Simulation summary

TiMoSi (P31m, trigonal) was studied in HSE12s, where its electronic density of states near the Fermi level (within about 0.4 eV) equals 0.585 states/eV per atom.

Within r2SCAN+SOC, a Zr substitutional on Hf (Zr$_{\mathrm{Hf}}$) in ScHfP$_2$ (I4$_1$/amd, tetragonal) (1 in 8) is found to have an electronic density of states near the Fermi level (within about 0.4 eV) of 0.311 states/eV per atom.

Within SCAN, a neutral Ge-site vacancy (V$_{\mathrm{Ge}}$) (next to 4 Nb, 1 Sc and 4 Y) in YScNb$_2$Ge$_2$ (P4mm, tetragonal) (24-atom cell) is found to have an electronic density of states near the Fermi level (within about 0.4 eV) of 0.851 states/eV per atom.

An As substitutional on Mn (As$_{\mathrm{Mn}}$) in manganese aluminum (Pm$\bar{3}$m, cubic) (1 in 16) was studied in hybrid DFT (HSE06), where its electronic density of states near the Fermi level (within about 0.4 eV) equals 0.355 states/eV per atom, its DOS spin polarization near E$_F$ equals -46.45 %, its M$_{tot}$ per cell equals 54.48 μ_B and its largest atomic spin magnetic moment equals 4.003 μ_B.

Within DFT (PBEsol), Rh$_8$ScSn$_{15}$ (Imm2, orthorhombic) is found to have an electronic density of states near the Fermi level (within about 0.4 eV) of 0.394 states/eV per atom.

Within DFT (PBEsol), BaZn$_2$AlSn (I4mm, tetragonal) is found to have an electronic density of states near the Fermi level (within about 0.4 eV) of 0.332 states/eV per atom.

Within vdW-DF-C09, Li$_2$NbOsO$_6$ (R$\bar{3}$, rhombohedral) (remark: not the ground state) is found to have an electronic density of states near the Fermi level (within about 0.4 eV) of 0.468 states/eV per atom, a DOS spin polarization near E$_F$ of 12.73 % and a largest atomic spin magnetic moment of 0.772 μ_B.

Within r2SCAN+D3(BJ)-ATM, a neutral Pd-site vacancy (V$_{\mathrm{Pd}}$) (12-fold site) in HfPd$_5$Zn (P4/mmm, tetragonal) (28-atom cell) is found to have an electronic density of states near the Fermi level (within about 0.4 eV) of 0.398 states/eV per atom.